Computed values

indium gallium zinc oxide (R3m, No. 160), Li_{Zn}, 1-in-4 replacement by LDA (remark: doubtful: it includes the strain energy of another functional's geometry) → energy of substitution 1.08 eV